Calculated properties

Q: What does r²SCAN+rVV10 and r²SCAN give for tin(II) oxide (SnO) (space group Pca2₁)?
A: The average LO phonon energy is 55 meV.

Q: What does r²SCAN give for Ca₃ZnON₂ (space group P4/mmm)?
A: The average LO phonon energy is 58 meV.

Task: estimate the r²SCAN result for YCu2ScO4 (space group P-3m1).
Answer: average LO phonon energy 58 meV

Q: What does r²SCAN+rVV10 and r²SCAN give for rhombohedral cesium triiodogermanate?
A: The average LO phonon energy is 16 meV.

Q: What does r²SCAN give for ternary skutterudite Ge₃Ir₂S₃ (space group R-3)?
A: The average LO phonon energy is 29 meV.

Q: What does r²SCAN+rVV10 and r²SCAN give for Ba₂CaAl₂P₄ (space group C2/m)?
A: The average LO phonon energy is 33 meV.

Task: estimate the r²SCAN result for Sm₃Sb₅O₁₂ (space group I-43m).
Answer: average LO phonon energy 50 meV

Task: estimate the r²SCAN+rVV10 and r²SCAN result for Ba₂HfSeS₃ (space group Immm).
Answer: average LO phonon energy 27 meV

Task: estimate the r²SCAN+rVV10 and r²SCAN result for Na3Ca3AlSb4 (space group P63mc).
Answer: average LO phonon energy 23 meV

Q: What does r²SCAN give for CuGa₅S₈ (space group P-42m)?
A: The average LO phonon energy is 36 meV.

Q: What does r²SCAN+rVV10 and r²SCAN give for InGaAsP (space group R3m)?
A: The average LO phonon energy is 36 meV.

Task: estimate the r²SCAN+rVV10 and r²SCAN result for Mo₂Se₃S (space group P-6m2).
Answer: average LO phonon energy 37 meV